DFT results

Formula, Case, Functional, Remark, Change in E_ads with respect to the pristine surface (positive = less strongly bound) [eV]
atomic H adsorbed on Mo(110) precovered with 1.7 acac per nm², "1.75 nm² cell, acac: acetylacetonate", r2SCAN+rVV10//rev-vdW-DF2, the same calculation in rev-vdW-DF2 missed its lab check on clean surfaces; the search may have missed a lower arrangement of the layer; the clean surface's cell may differ in width, -0.10
CHOH on Ru(10-15) with 0.6 p-cymene nm⁻² preadsorbed, "1.69 nm² cell, cymene: p-cymene", optB88-vdW//rev-vdW-DF2, the same calculation in rev-vdW-DF2 missed its lab check on clean surfaces; the search may have missed a lower arrangement of the layer; the clean surface's cell may differ in width, -0.06